Computed values

Calculations on SnPbGe₂Se₄ (Pm) with DFT (LDA) yield an electron band mass of 0.24 m_0.

With mBJ, we obtain for Sr₂HfPbO₆ (Fm-3m) (at 1.5 GPa) an electron band mass of 0.43 m_0.

With DFT (LDA), we obtain for Pb₂SnTiS₆ (Amm2) an electron band mass of 1.13 m_0.

With DFT-PBEsol, we obtain for InGaScAlO₆ (R3) (-1% uniaxial strain along [0001]) an electron band mass of 0.35 m_0.

With GFN1-xTB (tight binding), we obtain for WMo₃S₂Se₆ (Cm) (remark: doubtful: it relaxed to a cell whose proportions differ from the given one's by over 8%) an electron band mass of 0.97 m_0.

With DFT-PBEsol, we obtain for ordered Sn₀.₅Ge₀.₅N (Ima2) (+1.5% biaxial strain in the (001) plane) an electron band mass of 0.26 m_0.

With DFT-PBEsol, we obtain for ZnSiN2 (R-3m) (+3.6% shear strain between [0001] and [11-20]) an electron band mass of 0.38 m_0.

Calculations on brookite titanium dioxide (-3% uniaxial strain along [010]) with DFT-PBE yield an electron band mass of 1.31 m_0. Measurements on unstrained TiO2 (anatase, I41/amd) find an electron mass of 1 m_e (approximate).

Calculations on indium monosulfide (P6₃/mmc) with DFT (LDA) yield an electron band mass of 0.11 m_0. Measurements on InS (orthorhombic, Pnnm) find an electron mass of 0.4 m_e.

Calculations on CsNaSnF₆ (P3m1) with DFT-PBEsol yield an electron band mass of 0.64 m_0.

Calculations on TiSi6C7 (R3m) (+1.5% uniaxial strain along [0001]) with rSCAN yield an electron band mass of 1.05 m_0.

Calculations on a 2D sheet of ScTeCl (-1% uniaxial strain along a shortest lattice vector) with r²SCAN+rVV10 yield an electron band mass of 0.88 m_0.